Simulation summary

When In2TeS5 in P1, no. 1 is calculated with HSE06, the theoretical direct band gap is 2.72 eV and the theoretical band gap with SOC is 2.52 eV.
When La5Ge3 in P63/mcm, no. 193 is calculated with r2SCAN, the formation energy from the elements is -0.81 eV/atom.
We ran r2SCAN on TaS3 in C2/m and found that its K_0 is 28 GPa.
We ran r2SCAN on Th2Mn12P7 in P-6, no. 174 and found that its K_0 is 95 GPa.
We ran HSE06 with spin-orbit coupling where it matters, at 300 K on Lu6In5SbO18 in Cm, no. 8 (carriers: both) and found that its n-type DOS effective mass m_d* at the HSE06 level is 1.04 mₑ and its hole density-of-states effective mass (HSE06) is 6.22 mₑ.
We ran r²SCAN+rVV10 on the (0001) surface of Cs2HfF6 in P-3m1 and found that its VBM depth below vacuum is 8.29 eV.
We ran r2SCAN on scheelite-type EuMoO4 and found that its mass per unit volume is 6.22 g cm⁻³, its E_compound − E_competing phases is -117 meV per atom and its cohesive energy is 5.97 eV/atom.
We ran r²SCANh on PbZn15Ti16O48 in R3, no. 146 and found that its theoretical energy band gap is 2.89 eV.
When the (121) surface of Sc3MoN4 in P2/c is calculated with r²SCAN+rVV10, the surface energy σ is 1.73 J/m2.
We ran r2SCAN on the (11-20) surface of Fe5Sn in P-3m1 and found that its surface energy σ is 1.78 J/m2.
When the (10-11) surface of PdAu6 in R-3m is calculated with r2SCAN, the work function Φ is 5.15 eV.
We ran HSE06 on calcite-type InBO3 in R-3c, no. 167 and found that its ε_s is 9.4.
When LiNi3Ga in Pnma, no. 62 is calculated with r2SCAN, the K_0 is 139 GPa.
We ran r2SCAN on the (10-14) surface of Y2CSe in R-3m (remark: on (10−14), next to C and Y) and found that its final-state energy for H2 dissociation onto adjacent sites (r2SCAN) is -0.84 eV.
We ran revTPSS on Mn3Pd7 in C2/m, no. 12 and found that its mass per unit volume is 10.52 g cm⁻³ and its electronic DOS g(E_F) is 0.62 per eV per atom.
We ran r2SCAN on the (211) face of YMnIr in Imma, no. 74 and found that its surface energy σ is 1.64 J/m2.
When HgZn2Se3 in Cc is calculated with r²SCAN+rVV10 (remark: no self-trapped carrier was found), the self-trapping energy for holes is 0.00 eV.
We ran the study of a defect (r²SCAN+rVV10, against HSE06's band edges) on a Se-for-Br substitution (Se(Br)) in SnBr4 in P21/c, no. 14 and found that its defect formation energy (DFE) with E_F at the center of the band gap, under defect-favoring growth conditions is 1.25 eV.
When NiZr12Sn3O32 in I-42m, no. 121 is calculated with r2SCAN, the shear modulus μ is 34 GPa and the Young's modulus of elasticity is 96 GPa.
When the (100) face of cubic Sr2MgWO6 is calculated with r2SCAN, the surface energy σ is 1.33 J/m2.
Measurements on Y2W3O12 (Pbcn) find a formation enthalpy of -4740 kJ/mol. We ran r²SCAN+U on orthorhombic Y2W3O12 and found that its formation energy from the elements is -2.79 eV/atom.
We ran r2SCAN on TiMoTc2 in Fm-3m, no. 225 and found that its shear modulus μ is 128 GPa and its Young's modulus of elasticity is 331 GPa.
We ran r²SCAN+rVV10 on CuAlTeS in Cc and found that its electron effective mass for density of states calculations is 1.05 mₑ, its hole density-of-states effective mass is 0.75 mₑ, its smallest vertical gap to the next band up among states near the conduction band edge is 0.00 eV, its m*_e along the lightest axis is 0.42 mₑ, its electron effective mass in the heaviest direction is 0.50 mₑ and its absolute CBM offset between spin channels is 0.00 eV.
We ran RPBE on the (111) face of NiRhP in P4/nmm, no. 129 and found that its adsorption energy of atomic oxygen at the GGA-RPBE level is 0.83 eV, its adsorption energy of atomic nitrogen at the GGA-RPBE level is 0.94 eV and its difference in energy of adsorption (N minus O) at the GGA-RPBE level is 0.119 eV.